monoclinic Al2 As1 In3 N4 [Cm, no. 8], B_Al center (next to 1 N), 1 out of 6 by HSE06 => near-Fermi-level density of states (DOS, window half-width ≈ 0.4 eV) 0.038 states/eV per atom